Calculated properties

clean alpha-Al2O3 (0001), ordered monolayer of the carboxylic acid C12H22O2 (R-COOH → RCOO* + H*, R = undec-10-enyl, H* on a surface anion), packing density 3.41 molecules/nm², 2 per supercell; rev-vdW-DF2 (remark: this kind of calculation missed its lab check; such changes were mostly too negative); work function change upon coating (vacuum level shift, no band bending): -0.57 eV
amorphous In-Ga-Zn oxide (In:Ga:Zn = 5:1:6), O atom (neighbours Zn at 1.96 Å (which has 3 O), Zn at 1.97 Å (4 O), In at 2.11 Å (5 O), In at 2.16 Å (5 O); 2.71 Å from the defect) at an O vacancy (charge 0; the missing O was bonded to 2 In and 2 Zn; nearest metals Zn at 1.7 Å, In at 1.8 Å, In at 2.0 Å, Zn at 2.4 Å and Zn at 3.1 Å), 1 eV broadening, energy scale calibrated to ZnO's measured peak; LAK with a full core hole on r2SCAN geometries (remark: not checked against measurements; a learned potential made the glass); cross section at the 1st of 4 maxima in the O K-edge NEXAFS spectrum: 1.06 Mb; cross section at the 2nd of 4 maxima in the O K-edge NEXAFS: 0.93 Mb; O K-edge absorption cross section at the 3rd of 4 peaks: 0.47 Mb; absolute height of the 4th of 4 oxygen K-edge XAS peaks: 0.37 Mb
clean amorphous InGaZnO4, C atom (in C2H6Ga; bonded to 3 H and Ga; C-Ga 1.97 Å) of reacted GaMe3 (split into C2H6Ga (on O) and CH3 (on Ga)), at a coverage of 0.86/nm²; PBEsol ΔSCF on r2SCAN+rVV10 geometries (remark: not checked against measurements; one small patch, and a learned potential made the glass; other products may be lower); C 1s XPS chemical shift vs. gas-phase Ga(CH3)3 (C bonded to 3 H and Ga): 0.18 eV
bixbyite In2O3 in Ia-3, Zn on In's site next to a vacancy of In, charge -1, spin 1/2, on the In site with 6 O at a mean 2.18 Å and the In site with 6 O at a mean 2.19 Å, about C1 symmetry, nucleus: O with 1 Zn at 2.13 Å and 3 In at 2.17 to 2.20 Å, 2.88 Å from the atom with the most spin; DD-PBE0 on HSE06 geometries; a_iso(¹⁷O): -4.00 MHz; ¹⁷O anisotropic HFCC A_aniso (A∥ = A_iso + 2A_aniso): -2.56 MHz; Voronoi atomic spin population ρ: 0.013 electrons
P21/c monoclinic phase of HfO2 with Ti dopants occupying 6.25% of cation sites, epitaxial constraint: polar phase (001), biaxial strain +1%, orientation of lowest energy for this phase, 1 SQS, Hf30Ti2O64; r2SCAN+rVV10; effective number of nearest neighbors of Ti: 5.8; mean bond distance of Ti to its bonded neighbours: 2.020 Å; effective number of nearest neighbors of Hf: 6.8; mean bond distance of Hf to its bonded neighbours: 2.132 Å; effective number of nearest neighbors of O: 3.4; mean bond distance of O to its bonded neighbours: 2.126 Å
clean ruthenium (0001) surface, reaction [C5HF6O2]* + RuO4 → [C5HF6O2]O2RuO2* at a full inhibitor layer of hexafluoroacetylacetone (enol) (bound by Hhfac → C5HO2F6* + ½ H2; 2.5 per nm²), 1.57 nm² slab cell, gas phase at 10 Pa; transition-state theory on rev-vdW-DF2//r2SCAN+rVV10 (remark: not checked against measurements; with estimated vibrations); log10 of the rate constant from the adsorbed state in s⁻¹ at 250 °C: 1.7
aqueous cleavage of the As-O bond of As(OH)2-OAs(OH)2 (a cluster model of the native oxide of a III-V compound of As) by H2O2 (keeping its O-O bond), with 3 extra water molecules treated explicitly, 1 mol L⁻¹ etchant, direct pathway involving no adduct; LC-ωPBE-D3(BJ)/SMD//B3LYP-D4 (remark: this method missed its lab check); Gibbs free energy of the reactant complex relative to the separated reactants at 25 °C: 20.5 kJ/mol; Gibbs energy of the transition state relative to the separated reactants (As-O forms, As-O breaks and H transfer, 25 °C): 89.3 kJ/mol; Gibbs free energy of the product complex relative to the separated reactants at 25 °C: 29.5 kJ/mol
F dopant at the O site of amorphous Ga-Zn-O with cation ratio Ga:Zn = 1:2, O site with Zn nearest neighbors at 1.90, 1.92, 1.95 and 2.04 Å before doping, EC − EF = 0, energies referred to ½F2 and ½O2; HISS (remark: a learned potential made the glass; not checked against measurements; one site in one model); defect formation energy, q = +1: -0.37 eV
an O vacancy with added S near the interface of amorphous HfO2 on amorphous In2O3, 0.6 Å into the amorphous In2O3 from interface 1; r2SCAN meta-GGA (remark: one site in one model; one charge is only metastable; the glass itself may hold the carrier; the passivant doesn't stay bonded at the defect; includes a wider rearrangement of the stack; the same calculation in HSE06 missed its lab check); thermodynamic charge-state transition energy (+4/+3) measured from the valence band top of amorphous In2O3: 1.82 eV
Si0.5Ge0.5(100)-(2×1), with one H on each dimer atom, F atom (bonded to Si of the surface; one of 2 alike) of reacted F2 (split into 2 × F (on Si)), coverage 0.82 per nm²; r2SCAN ΔSCF on r2SCAN+rVV10 geometries (remark: not checked against measurements; one random arrangement of the alloy; other products may be lower); F 1s binding energy shift relative to F bonded to F in gas-phase F2: -6.03 eV; fluorine 1s binding energy shift excluding final-state relaxation (measured from F bonded to one neighbouring F in F2 vapour): -2.95 eV; final-state relaxation contribution to the F 1s chemical shift referenced to F bonded to F in the free F2 molecule: -3.08 eV
pristine (100) face of TiN, ordered monolayer of the thiol C10H5F17S (R-SH → RS* + ½ H2, R = 1H,1H,2H,2H-perfluorodecyl), packing density 3.74 molecules/nm², 2 per supercell; BEEF-vdW on rev-vdW-DF2 geometries (remark: not checked against measurements); grafting energy per molecule from the vapour onto the ungrafted surface (favourable when negative): -1.72 eV; substrate workfunction (WF) before SAM deposition: 3.14 eV
outward diffusion of N at the W(110) surface, the most weakly bound atom of an adsorbed layer of 5.3 N atoms/nm² (3 per cell), with the others left on the surface, from its most stable site up to 2.15 Å deep to that on the surface; BEEF-vdW on rescaled rev-vdW-DF2 geometries (remark: not checked against measurements); ZPE-uncorrected overall barrier: 0.77 eV
β-Si3N4 (0001) with surface densities of 6.0 nm⁻² for NH2 and 6.0 nm⁻² for NH, Ta atom (in Cl3H2NTa; bonded to N and 3 Cl, and to N of the surface) of the adsorbed product of the step N-TaCl4* + NH3 → N-TaCl3(NH2)* + HCl (earlier: TaCl5 binds at N-H and loses Cl as HCl), at a coverage of 0.67/nm²; PBEsol ΔSCF on r2SCAN+rVV10 geometries (remark: not checked against measurements; the product may have lower forms; less sure for a transition metal in a compound); EB(Ta 4f7/2) − EB(Ta 4f7/2 of Ta bonded to 5 Cl in gas-phase TaCl5): -4.56 eV
gas-phase oxidative addition Ru(C2H5)Cp(CO) + CH3OH → RuH(C2H5)(CH3O)Cp(CO); PBE0-D3(BJ)//ωB97X-D3(BJ) (remark: the same calculation in ωB97M-V missed its lab check on transition metals' reaction enthalpies; a species has a lower, rearranged form); 298 K reaction enthalpy: 60.5 kJ/mol
the gas-phase ligand exchange Si(OCH3)4 + AlH3 → SiH(OCH3)3 + AlH2(CH3O); transition-state theory with Eckart tunneling on PBE0-D3(BJ)//ωB97X-D3(BJ) (remark: not checked against measurements; overstated, as the saddle lies below the reactants); log10 of the high-pressure-limit rate constant (cm³ molecule⁻¹ s⁻¹) at 100 °C: -10.1; log10 of the high-pressure-limit rate constant (cm³ molecule⁻¹ s⁻¹) at 200 °C: -10.7; log10 of the high-pressure-limit rate constant (cm³ molecule⁻¹ s⁻¹) at 300 °C: -11.2; log10 of the high-pressure-limit rate constant (cm³ molecule⁻¹ s⁻¹) at 400 °C: -11.4
Si(CH3)3(OC(CF3)(CHC(CF3)(O))) adsorbed on the Cu(111) surface; rev-vdW-DF2; shortest C-Cu distance (adsorbate C, surface Cu): 2.08 Å; shortest O-Cu distance (adsorbate O, surface Cu): 2.10 Å; longest C-Si bond length in the adsorbate: 1.87 Å; length of the Si–O bond in the adsorbed state: 1.73 Å; longest O-C bond length in the adsorbate: 1.42 Å; longest C-C bond length in the adsorbate: 1.53 Å
hexagonal Laves phase LuRe2, crystal structure from r2SCAN; r2SCAN + Boltzmann transport with a constant mean free path (remark: this method missed its lab check; the mean Hall coefficient's sign depends on the scattering that is assumed; the bands' parts of the mean Hall coefficient nearly cancel, so unequal scattering could change even its sign); initial slope dρ_H/dB of the ordinary Hall resistivity for B ∥ a at 295 K (negative if electron-like): -1.58 ×10⁻¹⁰ m³/C; normal Hall coefficient at 295 K in a weak magnetic field parallel to c (negative for n-type conduction): 1.40 ×10⁻¹⁰ m³/C; 295 K ordinary Hall coeff. (low field, avg. over directions, − for electrons, + for holes): -0.584 ×10⁻¹⁰ m³/C
In-Zn-O in the amorphous phase (In:Zn at. ratio 1:1), hydroxyl's O at interstitial H (charge +1); r2SCAN meta-GGA (remark: such values missed their lab check; a learned potential made the glass; some sites aren't minima in HSE06; most sites include a lasting rearrangement of the glass); average magnitude of C_Q = e²qQ/h for ¹⁷O across 15 sites: 4.60 MHz; smallest absolute ¹⁷O quadrupole coupling constant C_Q among 15 sites: 2.02 MHz; unsigned ¹⁷O QCC (C_Q), max. over 15 sites: 6.91 MHz; ¹⁷O NQCC (C_Q) magnitude scatter (1σ, N = 15 sites): 1.43 MHz; unsigned ¹⁷O QCC (C_Q), avg. of the 5 O(2 In, 1 Zn) sites: 4.29 MHz; size of the quadrupole coupling C_Q of ¹⁷O (mean over the 4 sites where it's bonded to 3 In): 4.81 MHz
thermal ALD of NiSi2 on Si-terminated NiSi2(111) using NiCp2 followed by Si2H6, doses: 10 Pa for 2 s then 100 Pa for 10 s, with 5 s purges; a mean-field microkinetic model on r2SCAN+rVV10//rev-vdW-DF2 (worse than guessing on published processes) (remark: this model missed its lab check; growth from the precursor alone may be false; the model has no sink for the precursor's carbon, so any that stays limits growth; no sign that the precursor is stable); T_max of the ALD window (temperature scan from 50 to 400 °C): 400 °C
α-quartz silicon dioxide in #154, diffusion of interstitial hydrogen, path: the lowest for long-range travel along one line, charge -1; HSE06 hybrid DFT (remark: not checked against measurements); activation barrier for hopping: 0.32 eV
gaseous MoF4Cl2, name: dichlorotetrafluoromolybdenum; PBE0-D3(BJ)//ωB97X-D3(BJ) (remark: not checked against measurements); vertical ionization energy: 12.32 eV; adiabatic ionization energy: 11.01 eV; E(neutral) − E(anion) with both at the neutral equilibrium geometry: 4.13 eV; adiabatic electron affinity EA_ad: 4.47 eV; anion VDE: 4.73 eV
gaseous GeMe2(vinyl), name: dimethyl(vinyl)germanium; binary-encounter-Bethe (BEB) theory on Hartree-Fock orbitals with an ωB97M-V threshold (remark: not checked against measurements); total electron-impact ionization cross section at 8 eV: 0.192 Å²; total electron-impact ionization cross section at 10 eV: 0.602 Å²; total electron-impact ionization cross section at 12 eV: 1.27 Å²; total electron-impact ionization cross section at 15 eV: 2.71 Å²; total electron-impact ionization cross section at 20 eV: 5.97 Å²; total electron-impact ionization cross section at 30 eV: 10.5 Å²
clean Si(001)-2×1, band of the rock of AsH2 bonded to Ge (one mode per cell) at the reacting site after the step AsH3(g) → AsH2* + H* (at neighbouring atoms of two dimers in one row (bare Ge and bare Ge)), 2.4 nm² cell; DFT (PBEsol) (remark: not checked against measurements; the product may have lower forms); infrared intensity I⊥ (per cell, field perpendicular to the surface plane): 3.5 km/mol
the aqueous half-reaction [Pd(OH)2(H2O)4]²⁺ + 2 e⁻ ⇌ [Pd(OH)2(H2O)2] + 2 H2O; r2SCAN-D4/SMD//B3LYP-D4 with no outer waters and a literature proton hydration energy (remark: the same calculation in ωB97M-V/SMD missed its lab check; the method's mean absolute error on like measurements is 0.26 V); E°_red (vs. SHE): 1.33 V